Computed values

trigonal Al₂As₃In₂P [#156] / rev-vdW-DF2 / calculated smallest direct gap: 0.558 eV
trigonal S₄Se₂Ti₂Zr [#156], +1% (0001) biaxial strain, out-of-plane dimension fixed / r2SCAN+D3(BJ) / calculated smallest direct gap: 0.207 eV